- Ni6GaAl5 in Cmmm, neutral Ga antisite on the Ni site (Ga_Ni) (next to 6 Al and 2 Ga), 36-atom cell: optPBE-vdW average DOS within approximately ±0.4 eV of the Fermi level 0.376 states/eV per atom
- IrGe4 in P3_121: r2SCAN-L average DOS within approximately ±0.4 eV of the Fermi level 0.233 states/eV per atom
- Ru7CoAl8 in Cmmm, neutral Co antisite on the Al site (Co_Al) (next to 8 Ru), 32-atom cell: hybrid DFT (HSE06) average DOS within approximately ±0.4 eV of the Fermi level 0.435 states/eV per atom, spin polarisation near the Fermi level -14.72 %, total spin magnetic moment of the cell 7.001 Bohr magnetons, largest local magnetic moment (spin contribution) 2.502 Bohr magnetons
- TiNbWN3 in P3m1: DFT (PBEsol) average DOS within approximately ±0.4 eV of the Fermi level 0.297 states/eV per atom
- Rh8Pd in I4/mmm, neutral Rh monovacancy (V_Rh) (next to 1 Pd and 11 Rh), 27-atom cell: DFT (r2SCAN) average DOS within approximately ±0.4 eV of the Fermi level 1.431 states/eV per atom
- La3Pd2Si2N3 in I4/mmm, Ga dopant on a Si site (Ga_Si), 1 in 10: DFT (r2SCAN) average DOS within approximately ±0.4 eV of the Fermi level 0.320 states/eV per atom
- C15 NbCr2 in Fd-3m, Sn substituting for Nb, 1 in 8: HSE03 average DOS within approximately ±0.4 eV of the Fermi level 0.623 states/eV per atom
- TaMoSe2Te2 in P3m1, neutral Mo monovacancy (V_Mo) (next to 6 Te), 36-atom cell: DFT (PBEsol) average DOS within approximately ±0.4 eV of the Fermi level 0.649 states/eV per atom
- Ti2Pt3Pd3 in P6_3/mmc: BEEF-vdW average DOS within approximately ±0.4 eV of the Fermi level 0.426 states/eV per atom
- 2H-Ag, Na on a lattice site (Na_Ag), 1 in 36: r2SCAN+SOC average DOS within approximately ±0.4 eV of the Fermi level 0.264 states/eV per atom
- Ta4V5WC5 in P3m1, B dopant on a C site (B_C) (site 1 of 5), 20% B: DFT (PBEsol) average DOS within approximately ±0.4 eV of the Fermi level 0.508 states/eV per atom
- beta-Ta2N, Ba dopant on a Ta site (Ba_Ta), 1 in 18: DFT (PBEsol) average DOS within approximately ±0.4 eV of the Fermi level 0.365 states/eV per atom
- 4Hb-TaSe2 in P63/mmc, Fe substituting for Ta (site 2 of 2), 1 in 12: HSEsol average DOS within approximately ±0.4 eV of the Fermi level 0.356 states/eV per atom
- Co2AuS4 in I41/amd, Mg substituting for Co, 1 in 8: DFT (r2SCAN) average DOS within approximately ±0.4 eV of the Fermi level 0.484 states/eV per atom
- TaMoN in P4/nmm: WC average DOS within approximately ±0.4 eV of the Fermi level 0.282 states/eV per atom
- Ba3LaAu4 in P4/mmm, neutral La antisite on the Ba site (La_Ba) (8-fold site), 32-atom cell: vdW-DF average DOS within approximately ±0.4 eV of the Fermi level 0.754 states/eV per atom
- MgRh2Pt in P4/mmm, Pd dopant on a Rh site (Pd_Rh), 1 in 16: DFT (r2SCAN) average DOS within approximately ±0.4 eV of the Fermi level 0.756 states/eV per atom
- layered perovskite Sr2RuO4, K dopant on a Sr site (K_Sr), 1 in 10: HSEsol average DOS within approximately ±0.4 eV of the Fermi level 0.341 states/eV per atom
- L12 Ni3Fe in Pm-3m: rev-vdW-DF2 average DOS within approximately ±0.4 eV of the Fermi level 0.938 states/eV per atom, spin polarisation near the Fermi level -61.24 %, largest local magnetic moment (spin contribution) 2.834 Bohr magnetons [measured: ordered moment 2.99 μB (Cu3Au type, for Fe, ordered state)]
- Y8ZnP3Te4 in R-3m, As dopant on a P site (As_P), 1 in 6: hybrid DFT (HSE06) average DOS within approximately ±0.4 eV of the Fermi level 0.329 states/eV per atom
- B2 CoFe in Pm-3m: optPBE-vdW average DOS within approximately ±0.4 eV of the Fermi level 0.922 states/eV per atom, spin polarisation near the Fermi level -67.59 %, largest local magnetic moment (spin contribution) 2.724 Bohr magnetons [measured: ordered moment 3.05 μB (ordered CsCl type, for Fe, approximate)]
- Zr4InGe in P4/mcc: hybrid DFT (HSE06) average DOS within approximately ±0.4 eV of the Fermi level 0.657 states/eV per atom
- Ti2Sn in P6_3/mmc, Si dopant on a Sn site (Si_Sn), 1 in 12: DFT (r2SCAN) average DOS within approximately ±0.4 eV of the Fermi level 0.777 states/eV per atom
- Ca3TlN in Pm-3m: DFT (LDA) average DOS within approximately ±0.4 eV of the Fermi level 0.703 states/eV per atom